Calculated properties

H2 adsorbed on TiN(111), with a full layer of O in the places of the next N, and H on one O in three, carrying the product of Mo(CO)6 → Mo(CO)5* + CO (supercell area of 0.93 nm²) was studied in rev-vdW-DF2//r²SCAN+rVV10 (remark: not checked against measurements; the precursor's own reaction is doubtful), where its molecular adsorption energy (negative if bound) equals -0.11 eV.
Aniline adsorbed on bare Ru(10-10) slab (supercell area of 0.92 nm²) was studied in r²SCAN+rVV10 (remark: r2SCAN+rVV10's magnetism here may be an artefact), where its molecular adsorption energy (negative if bound) equals -3.16 eV.
Tricarbonyl(trimethylenemethane)ruthenium adsorbed on a full inhibitor layer of butyltrihydroxysilane (bound by Si(nBu)(OH)3 + NH2* → SiC4H11O3* + NH3; 3.4 per nm²) on NH₂/NH-terminated amorphous Si₃N₄ (4.3 NH₂/nm², 4.3 NH/nm²) (supercell area of 1.16 nm²) was studied in optB88-vdW//r²SCAN+rVV10 (remark: not checked against measurements; one patch of a glass that a learned potential made; the slab has a lower form), where its molecular adsorption energy (negative if bound) equals -0.72 eV.
Within rev-vdW-DF2//r²SCAN+rVV10, MoO2Cl2 adsorbed on a full inhibitor layer of (diethylamino)trimethylsilane (bound by SiMe3(NEt2) + H* → SiC3H9* + C4H11N; 2.8 per nm²), less one molecule per cell, on amorphous SiO₂ with 4.1×10¹⁴ OH/cm² (supercell area of 1.45 nm²) (remark: not checked against measurements; one patch of a glass that a learned potential made; the slab has a lower form) is found to have a molecular adsorption energy (negative if bound) of -0.41 eV.